Computed values

| Crystal | System | Theory | Remark | Energy of adsorption, negative when adsorption is favorable [eV] |
|---|---|---|---|---|
| SiH2(NHtBu)2 adsorbed on α-cristobalite SiO2(101) with 4.9 single silanols per nm² | adsorbed without dissociation, 0.61/nm² | ωB97M-V//r2SCAN+rVV10 | the same calculation in r2SCAN+rVV10 missed its lab check | -1.11 |